Simulation summary

Crystal; Space group; Method; Bulk over shear modulus; Longitudinal sound speed [km/s]; Transverse sound speed [km/s]; Mean sound speed [km/s]; Debye temperature [K]; Minimum lattice thermal conductivity [W/(m K)]
Ca2FeAl2HSi4BO16; P-1; r2SCAN+U; 1.75; 8.09; 4.61; 5.12; 696; 2.0